First-principles data

crystal, symmetry, functional, zz component of the Au electric-field-gradient tensor in its principal axis system [×10²¹ V/m²], asymmetry parameter η of the Au EFG tensor, magnitude of CQ(Au) [MHz], highest Au NQR frequency [MHz]
Rb4AgAuP2, C2/m, r2SCAN+rVV10, -58.2, 0.09, 770, 386